Calculated properties

## H6 Rb3 Rh1 (Fm-3m), Cs atom occupying a Rb lattice site (6-fold site), sublattice concentration 1/12
WC results
calculated widest gap near the Fermi level: 2.864 eV
calculated gap between filled and empty levels: 2.864 eV

## Ag3 I4 Li1 (I-42m), neutral Ag monovacancy (site 2 of 2), cell size N_atoms = 32
GFN1-xTB (tight binding) results
calculated widest gap near the Fermi level: 3.017 eV
calculated gap between filled and empty levels: 0.000 eV

## As1 Be1 Ge1 P1 (Cc), Si atom occupying a P lattice site, sublattice concentration 1/8
MS0 results
calculated widest gap near the Fermi level: 0.824 eV
calculated gap between filled and empty levels: 0.000 eV

## Cd3 Mg1 O6 Zn2 (Pm), In atom occupying a Mg lattice site, sublattice concentration 1/4
HSE results
calculated widest gap near the Fermi level: 1.372 eV
calculated gap between filled and empty levels: 0.000 eV

## Al3 As2 In1 P2 (R3m), Se atom occupying a P lattice site (next to 1 Al and 3 In), sublattice concentration 1/8
TASK results
calculated widest gap near the Fermi level: 2.208 eV
calculated gap between filled and empty levels: 0.000 eV

## Ga2 In2 N5 Sc1 (Cm), Al atom occupying an In lattice site (site 2 of 2), sublattice concentration 1/6
PBE0+SOC results
calculated widest gap near the Fermi level: 3.145 eV
calculated gap between filled and empty levels: 3.145 eV

## Ge1 O8 Zr3 (I-42m), Fe atom occupying a Ge lattice site, sublattice concentration 1/4
r2SCANh results
calculated widest gap near the Fermi level: 1.886 eV
calculated gap between filled and empty levels: 1.886 eV
net spin moment of the cell: 4 μB
largest spin moment on one atom: 3.301 μB

## zirconium germanate (C2/c), Si atom occupying a Ge lattice site, sublattice concentration 1/4
DD-r2SCANH results
calculated widest gap near the Fermi level: 6.504 eV
calculated gap between filled and empty levels: 6.504 eV